Calculated properties

zinc-blende CdTe (F-43m), +1.5% shear strain between [001] and [110]
functional: MS-B86bl
energy relative to the unstrained cell: 0.487 meV/atom
shear stress: 0.302 GPa

ordered MgSe0.2Te0.8 (I-4m2, No. 119), -3% (001) biaxial strain, out-of-plane dimension fixed
functional: PBEsol+D3
energy relative to the unstrained cell: 16.97 meV/atom
mean in-plane stress, positive in tension: -3.033 GPa

scandium triiodide (R-3, No. 148), +3% (0001) biaxial strain
functional: r2SCAN+D3(BJ)
energy relative to the unstrained cell: 8.352 meV/atom
mean in-plane stress, positive in tension: 1.100 GPa

3R-molybdenum diselenide (R3m, No. 160), uniaxial [11-20] strain of +1.5%, laterally clamped
functional: GFN1-xTB (tight binding)
energy relative to the unstrained cell: 1.772 meV/atom
uniaxial stress, positive in tension: 1.826 GPa

AcCuTeO6 (P312, No. 149), under +3.6% shear between [11-20] and [0001]
functional: MACE-MPA-0 (machine-learned potential)
energy relative to the unstrained cell: 2.783 meV/atom
shear stress: 1.761 GPa

MgO (Fm-3m), -0.8% uniaxial strain along [110]
functional: DFT-PBEsol
energy relative to the unstrained cell: 0.585 meV/atom
uniaxial stress, positive in tension: -2.522 GPa

hafnium zirconium tin selenide Hf2ZrSnSe8 (P3m1, No. 156), under +3.6% shear between [11-20] and [0001]
functional: r2SCAN+D3(BJ)
energy relative to the unstrained cell: 1.013 meV/atom
shear stress: 0.350 GPa

In4As2PSb (I-4, No. 82), -1% (001) biaxial strain
functional: DFT-PBEsol
energy relative to the unstrained cell: 1.334 meV/atom
mean in-plane stress, positive in tension: -0.747 GPa

magnesium germanium nitride (R3m, No. 160), ε_[0001] = -0.5%, uniaxial
functional: TPSS
energy relative to the unstrained cell: 0.688 meV/atom
uniaxial stress, positive in tension: -1.443 GPa

orthorhombic lanthanum scandate (Pnma, No. 62), -0.8% (001) biaxial strain
functional: SevenNet-0 (machine-learned potential)
energy relative to the unstrained cell: 1.330 meV/atom
mean in-plane stress, positive in tension: -1.969 GPa

tetragonal silver indium diselenide, ε_[110] = -4.5%, uniaxial
functional: GAM
energy relative to the unstrained cell: 7.725 meV/atom
uniaxial stress, positive in tension: -1.720 GPa

MoPt intermetallic (Pmma, No. 51), ε_[001] = -0.5%, uniaxial
functional: PET-MAD-S 1.6 (machine-learned potential)
energy relative to the unstrained cell: 0.472 meV/atom
uniaxial stress, positive in tension: -2.007 GPa

Cu2Bi2O2SSe (P4mm), +2.4% uniaxial strain along [001], other dimensions held
functional: rVV10
energy relative to the unstrained cell: 2.801 meV/atom
uniaxial stress, positive in tension: 2.092 GPa

Ba4N2HI (R-3m, No. 166), ε_[0001] = +1.5%, uniaxial
functional: AM05
energy relative to the unstrained cell: 1.037 meV/atom
uniaxial stress, positive in tension: 0.807 GPa

ilmenite cadmium metastannate, -2.4% (10-10) biaxial strain
functional: DFT-PBEsol
energy relative to the unstrained cell: 9.651 meV/atom
mean in-plane stress, positive in tension: -5.022 GPa

chalcopyrite AgAlS2 (I-42d), +2% uniaxial strain along [001], other dimensions held
functional: PET-OMAD-S (machine-learned potential)
energy relative to the unstrained cell: 2.156 meV/atom
uniaxial stress, positive in tension: 1.663 GPa

HgSc2Se2Te2 (C2, No. 5), +3% (001) biaxial strain, out-of-plane dimension fixed
functional: DFT-r2SCAN
energy relative to the unstrained cell: 9.402 meV/atom
mean in-plane stress, positive in tension: 1.393 GPa

β-silicon carbide, under +1.5% shear between [110] and [001]
functional: DFT-r2SCAN
energy relative to the unstrained cell: 1.905 meV/atom
shear stress: 3.947 GPa

indium vanadate-III, -0.75% (100) biaxial strain
functional: PET-MAD-S 1.6+D3(BJ) (machine-learned potential)
energy relative to the unstrained cell: 0.612 meV/atom
mean in-plane stress, positive in tension: -0.954 GPa

barium calcium magnesium telluride BaCaMgTe3 (Cmcm, No. 63), +3% (100) biaxial strain
functional: DFT-PBEsol
energy relative to the unstrained cell: 7.710 meV/atom
mean in-plane stress, positive in tension: 1.177 GPa

Li2GeSe3 (Imm2, No. 44), +2% (001) biaxial strain, out-of-plane dimension fixed
functional: PET-MAD-S 1.6+D3(BJ) (machine-learned potential)
energy relative to the unstrained cell: 4.163 meV/atom
mean in-plane stress, positive in tension: 1.386 GPa

InGa3Te3S (P3m1, No. 156), +2% (0001) biaxial strain, out-of-plane dimension fixed
functional: r2SCAN+D3(BJ)
energy relative to the unstrained cell: 7.154 meV/atom
mean in-plane stress, positive in tension: 1.859 GPa

In2Ga2AsSb3 (Pmm2, No. 25), -2% (100) biaxial strain
functional: SevenNet-0 (machine-learned potential)
energy relative to the unstrained cell: 4.759 meV/atom
mean in-plane stress, positive in tension: -1.208 GPa

AlB2N3 (I-4m2), +0.75% biaxial strain in the (110) plane
functional: DFT-r2SCAN
energy relative to the unstrained cell: 1.412 meV/atom
mean in-plane stress, positive in tension: 4.469 GPa

face-centered tetragonal indium, ε_[001] = -1%, uniaxial
functional: BLYP
remark: doubtful
energy relative to the unstrained cell: 0.079 meV/atom
uniaxial stress, positive in tension: -0.038 GPa

2H-BaNiO3 (P63/mmc), -2% uniaxial strain along [0001]
functional: SevenNet-0 (machine-learned potential)
energy relative to the unstrained cell: 3.034 meV/atom
uniaxial stress, positive in tension: -3.556 GPa

hexagonal gallium(II) sulfide, ε_[11-20] = +1%, uniaxial
functional: SevenNet-0+D3(BJ) (machine-learned potential)
energy relative to the unstrained cell: 0.456 meV/atom
uniaxial stress, positive in tension: 0.685 GPa

ordered Si0.5Sn0.5 (P3m1, No. 156), -1.2% (10-10) biaxial strain
functional: SevenNet-0 (machine-learned potential)
energy relative to the unstrained cell: 1.287 meV/atom
mean in-plane stress, positive in tension: -0.664 GPa

rocksalt cadmium sulphide (Fm-3m, No. 225), -0.5% (110) biaxial strain
functional: rVV10
energy relative to the unstrained cell: 0.416 meV/atom
mean in-plane stress, positive in tension: -0.636 GPa

GaAl3P2Bi2 (R3m, No. 160), +0.75% (0001) biaxial strain
functional: HSE03
energy relative to the unstrained cell: 1.131 meV/atom
mean in-plane stress, positive in tension: 0.948 GPa

β-GaSe (P63/mmc), +1.5% uniaxial strain along [1-100], other dimensions held
functional: r2SCAN+D3(BJ)
energy relative to the unstrained cell: 1.753 meV/atom
uniaxial stress, positive in tension: 1.502 GPa

Pb4SnS3Se2 (Imm2), -2% biaxial strain in the (100) plane
functional: HSE12s+SOC
energy relative to the unstrained cell: 3.708 meV/atom
mean in-plane stress, positive in tension: -1.709 GPa